We ran HSE06 hybrid DFT on I<sub>3</sub>Br (P-1, #2) and found that its computed electronic band gap is 2.14 eV.
We ran r2SCAN+rVV10 on BaAu<sub>2</sub>SiSe<sub>4</sub> (C222<sub>1</sub>, #20) and found that its bulk modulus B<sub>0</sub> is 36 GPa.
We ran r2SCAN+rVV10, against HSE06's band edges on an As-for-Si substitution (As<sub>Si</sub>) in orthorhombic silicon diselenide and found that its defect donor level below the conduction band edge is 1.92 eV, its acceptor level above the VBM is 1.48 eV and its deepest defect level measured from the nearest band edge is 1.14 eV.
When Cu<sub>2</sub>ZnSnSe<sub>3</sub>S (P1, #1) is calculated with HSEsol, the formation energy is -0.54 eV/atom.